Simulation summary

Compound; Symmetry; Case; Method; Result
CaSiN2; I-42d, No. 122; -; PBEsol; "wavenumber of the lowest-lying optical phonon at the Brillouin zone centre (negative if imaginary) 158.4 cm-1; relative permittivity εr (electronic contribution, averaged over directions) 5.068; static refractive index n(0) averaged over directions 2.251; Δn (ne − no) -0.033"
AlB5N6; P3m1, No. 156; under 9 GPa; PBEsol; "wavenumber of the lowest-lying optical phonon at the Brillouin zone centre (negative if imaginary) 151.0 cm-1; relative permittivity εr (electronic contribution, averaged over directions) 4.826; static refractive index n(0) averaged over directions 2.197; Δn (ne − no) 0.051"
Si5NbAl2C4; P3m1, No. 156; -; PET-OMAD-S (machine-learned potential); wavenumber of the lowest-lying optical phonon at the Brillouin zone centre (negative if imaginary) -26.92 cm-1
Ba2YNbO6; Fm-3m, No. 225; (001) in-plane biaxial strain of +2.4%, no out-of-plane cell relaxation; PET-OMAD-S (machine-learned potential); wavenumber of the lowest-lying optical phonon at the Brillouin zone centre (negative if imaginary) -79.16 cm-1
NiW3; Fm-3m, No. 225; -; EAM (force field); wavenumber of the lowest-lying optical phonon at the Brillouin zone centre (negative if imaginary) 178.7 cm-1
Ta2NbSiC4; P3m1; -; PET-OMAD-S (machine-learned potential); wavenumber of the lowest-lying optical phonon at the Brillouin zone centre (negative if imaginary) 69.11 cm-1
TaPd2Ni; I4/mmm; -; LDA; wavenumber of the lowest-lying optical phonon at the Brillouin zone centre (negative if imaginary) 141.2 cm-1
Ga4AlBN6; R3; -; PET-OMat-S+D3(BJ) (machine-learned potential); wavenumber of the lowest-lying optical phonon at the Brillouin zone centre (negative if imaginary) 163.0 cm-1